We ran PBEsol on Cu2SiO4 (#141) (under uniaxial strain of +0.75% in the [001] direction) and found that its spin polarization near the Fermi level is -5.18 %, its maximum local spin moment is 0.581 Bohr magnetons and its strain energy per atom is -0.172 meV atom⁻¹.
We ran AM05 on VAlO3 (#155) (biaxially strained by +1% in the (0001) plane) and found that its spin polarization near the Fermi level is 99.97 % and its maximum local spin moment is 1.827 Bohr magnetons.
When Na5NiSO2 (#123) is calculated with LDA, the spin polarization near the Fermi level is -100 % and the maximum local spin moment is 0.753 Bohr magnetons.
When SrMn2As2 (#164) is calculated with PBEsol (remark: not the ground state; doubtful), the spin polarization near the Fermi level is 1.61 %.
We ran r2SCAN on manganese selenide (#194) (remark: not the ground state) and found that its spin polarization near the Fermi level is 29.94 % and its maximum local spin moment is 4.106 Bohr magnetons.
We ran WC on LiCo6Bi4 (#187) and found that its spin polarization near the Fermi level is -34.83 % and its maximum local spin moment is 1.155 Bohr magnetons.
We ran PBEsol on a 2D form of VSnSe4 (remark: doubtful) and found that its spin polarization near the Fermi level is 35.34 % and its maximum local spin moment is 0.639 Bohr magnetons.
We ran PBEsol on manganese nickel nitride (#221) and found that its spin polarization near the Fermi level is 4.15 %.
We ran PBEsol on dimanganese antimonide (#129) (applied [001]–[110] shear of +2.25%) (remark: not the ground state; doubtful) and found that its spin polarization near the Fermi level is -12.34 %.
When a 2D form of Mn2S2Se (keeping the Ti2S2Se lattice) is calculated with PBEsol (remark: doubtful: the average over energy may be far from the value at the Fermi level itself, and can even change the other way), the spin polarization near the Fermi level is 66.82 %.
We ran PBEsol on MnVO3 (R3c) (remark: doubtful: two programs disagree under PBEsol) and found that its spin polarization near the Fermi level is 91.43 %.
We ran PBE on BaSrRu2O6 (P4/mmm) (-4.5% biaxial strain in the (001) plane) (remark: doubtful) and found that its spin polarization near the Fermi level is 21.89 %, its maximum local spin moment is 0.530 Bohr magnetons and its strain energy per atom is 49.82 meV atom⁻¹.
When Fe2Co2Ni (#160) is calculated with PBEsol, the spin polarization near the Fermi level is -37.82 % and the maximum local spin moment is 2.404 Bohr magnetons.
We ran PBE on VPd2Pb (#225) (remark: not the ground state) and found that its spin polarization near the Fermi level is 55.26 %.
We ran PBE on post-perovskite calcium iridate (biaxially strained by -0.5% in the (001) plane) and found that its spin polarization near the Fermi level is -23.83 %, its maximum local spin moment is 0.348 Bohr magnetons, its strain energy per atom is 0.686 meV atom⁻¹ and its ⟨σ_∥⟩ (tension positive) is -1.687 GPa.
We ran LAK on TeMoN2Br2 (#187) and found that its spin polarization near the Fermi level is 2.48 %.
We ran PBEsol on Pr2NiTiO6 (#225) (remark: doubtful) and found that its spin polarization near the Fermi level is 82.61 %.
When Mn2Fe2N (#65) (under uniaxial strain of -2.25% in the [001] direction, other dimensions fixed) is calculated with PBEsol, the spin polarization near the Fermi level is 4.31 %, the maximum local spin moment is 1.697 Bohr magnetons and the uniaxial stress (+ tensile, − compressive) is -5.168 GPa.
When a sheet of VSnS4 is calculated with PBE (remark: doubtful), the spin polarization near the Fermi level is 68.48 % and the maximum local spin moment is 0.806 Bohr magnetons.
We ran PBE on Co3In2 (P-3m1) (remark: not the ground state) and found that its spin polarization near the Fermi level is -56.37 % and its maximum local spin moment is 1.846 Bohr magnetons.
We ran PBEsol on Co3Pt2Mn (#123) and found that its spin polarization near the Fermi level is -7.19 % and its maximum local spin moment is 2.180 Bohr magnetons.
When B2 TiCo is calculated with PBE, the spin polarization near the Fermi level is 41.93 % and the energy per atom referenced to the P-6m2 structure is -371.7 meV atom⁻¹.
We ran r2SCAN on BaSrRuTiO6 (#131) and found that its spin polarization near the Fermi level is -74.78 %.
We ran PBEsol on Fe4Co (#69) (under uniaxial strain of +1.5% in the [100] direction) and found that its spin polarization near the Fermi level is 6.68 %, its maximum local spin moment is 2.386 Bohr magnetons, its strain energy per atom is 1.256 meV atom⁻¹ and its uniaxial stress (+ tensile, − compressive) is 2.580 GPa.